{"compound": "Mn1 Na1 Te2", "space_group": "P3_121", "method": "DFT (r2SCAN)", "E_form [eV per atom]": -0.6}